DFT results

[r2SCAN+rVV10] Y2MnRu2 in Immm, no. 71: DOS within ~0.2 eV of EF = 0.605 states/eV per atom, spin polarization near the Fermi level = 17.98 %, max. atomic spin moment ms = 3.889 μB
[DFT-PBEsol] Pt4CuZn3 in I4/mmm, +1.5% biaxial strain in the (110) plane: V/N = 14.0 Å3/atom